DFT results

Formula & Symmetry & Case & Method & Remark & Result \\
\hline
isolated system of one neutral osmium atom and one neutral thallium atom & - & most stable electronic state found within the spin-unrestricted approach & scalar-relativistic r2SCAN & - & expectation value of the total spin-squared operator S² at r = 0.45 Å 1.77; expectation value of the total spin-squared operator S² at r = 0.5 Å 0.75; expectation value of the total spin-squared operator S² at r = 0.6 Å 0.75; expectation value of the total spin-squared operator S² at r = 0.7 Å 0.76; expectation value of the total spin-squared operator S² at r = 0.8 Å 0.76; expectation value of the total spin-squared operator S² at r = 0.9 Å 0.76 \\
non-crystalline Ga$_{2}$O$_{3}$ & - & O atom (bonded to 3 Ga; 2.92 Å from the defect) at an O vacancy (charge +2; the missing O was bonded to 3 Ga; nearest metals Ga at 1.9 Å, Ga at 2.2 Å, Ga at 2.9 Å, Ga at 3.0 Å and Ga at 3.2 Å) & HSE06 on r2SCAN geometries & such values missed their lab check; a learned potential made the glass; includes a lasting rearrangement of the glass & ¹⁷O quadrupolar coupling constant C_Q 5.88 MHz \\
baddeleyite-type hafnium oxide & - & defect pair of Ti on the Hf site and an O-site vacancy, most stable configuration of each charge state & DD-r2SCAN & the supercell may bias an open shell's anisotropy; not checked against measurements & dE_f/dε_∥ ((001) biaxial strain, tension positive, charge state +1, E$_{F}$ = E$_{VBM}$) 77 meV/%; strain coefficient of the formation energy for uniaxial stress along [100], tension positive, charge state q = +1, E$_{F}$ = VBM 36 meV/% \\
Ga_Si substitutional defect near the Si$_{3}$N$_{4}$/Al$_{0.25}$Ga$_{0.75}$N interface, polar-face model & - & 4.0 Å into the amorphous Si3N4 from interface 1, the metal face, (0001), of Al0.25Ga0.75N against Si3N4, at a site bonded to 4 N, Fermi level at the VBM of Al0.25Ga0.75N, against α-Ga and Si & r2SCAN & one site in one model; not checked against measurements & formation energy of the -1 charge state 4.53 eV \\
dissociation of adsorbed H$_{2}$O into adsorbed OH and H on Ru(10$\bar{1}$5) at an EtCp precoverage of 1.8 nm⁻² & - & slab cell with a surface area of 1.69 nm² & harmonic transition-state theory on rev-vdW-DF2 & this method missed its lab check on clean surfaces' barriers; any barrier to entering the layer is left out & log10(reaction probability per collision from the gas) at 300 °C, site blocking by the layer ignored -0.9 \\
α-cristobalite SiO$_{2}$ (101) with silanol number α$_{OH}$ = 4.9 nm⁻² (single silanols) & - & surface O atom (bonded to Si, and to Zn of the adsorbate; 0.4 Å below the adsorbate-free surface's top heavy atom) beside the adsorbed product of the step O-ZnCl* + Sb(SiMe3)3 → O-Zn(Sb(SiMe3)2)* + SiMe3Cl (earlier: ZnCl2 binds at O-H and loses Cl as HCl), θ = 0.61 nm⁻² & r2SCAN on r2SCAN+rVV10 geometries & the product may have lower forms & ground-state q$_{Bader}$(O) -1.48 e \\
a-HfO$_{2}$-coated a-In$_{3}$GaZn$_{2}$O$_{8}$ & - & O atom (bonded to 1 W at 1.78 Å and 1 Ga at 1.90 Å with an angle of 133°; bonded to the added W; 2.4 Å into the amorphous In3GaZn2O8 from the interface) at W on In's site with added H (charge +4; 4.5 Å into the amorphous In3GaZn2O8 from the interface) in a stack & HSE06 & one small model of the interface; includes a wider rearrangement of the stack & ground-state intrinsic atomic orbital (IAO) charge on the oxygen atom -0.64 e \\
ZrPtGa & P$\bar{6}$2m & - & LAK & not checked against measurements; the lattice has imaginary phonons at 295 K in one or more functionals & resistivity–mean free path product for transport along a, constant-λ approximation 486 ×10⁻¹⁶ Ω m²; resistivity–mean free path product for transport along c, constant-λ approximation 9.65 ×10⁻¹⁶ Ω m²; product of bulk resistivity and electron mean free path, averaged over current directions, with constant mean free path 27.8 ×10⁻¹⁶ Ω m² \\
intermediate in the aqueous cleavage of the Si-Br bond of Si(SiH3)3-Br (a cluster model of silicon after a halogen's etch) by F⁻ & - & 6 further explicit waters, etchant at 1 mol/L, associative path; at this point: adduct & ωB97M-V/SMD//B3LYP-D4 & - & WBI(Si–Br_leaving) 0.26; IAO-derived charge of the silicon center 0.43 e; IAO atomic charge on the departing Br atom -0.69 e; Wiberg bond order of the new Si–F bond 0.45 \\
indium gallium oxide (amorphous, 1 In per 1 Ga) & - & O atom (bonded to 1 In and 2 Ga; 3.63 Å from the defect) at interstitial H (charge -1; as H on metal; nearest metals Ga at 1.5 Å, Ga at 1.7 Å, Ga at 2.9 Å, In at 3.0 Å and In at 3.3 Å) & HSE06 on r2SCAN geometries & such values missed their lab check; a learned potential made the glass; usually not the lowest form at this charge & ¹⁷O quadrupolar coupling constant C_Q 4.39 MHz \\
O vacancy in amorphous In2O3 (in cells of 150 atoms) & - & averaged over sites, E$_{F}$ = CBM, ½O$_{2}$ reference & r2SCAN & a learned potential made the glass; not checked against measurements & energy required to form the defect in charge state +2 1.26 eV \\
wurtzite GaN & P63mc & Al on Ga's site next to Be on Ga's site, charge 0, spin 1/2, about Cs symmetry, nucleus: N with 1 Al at 1.89 Å and 2 Ga at 1.94 Å, with the most spin & r2SCAN on HSE06 geometries & in a test radical the isotropic part was over 25% off the all-electron value & isotropic hyperfine parameter A$_{iso}$ of ¹⁴N 49.0 MHz; dipolar hyperfine coupling T of ¹⁴N (A∥ = A$_{iso}$ + 2T) 34.4 MHz \\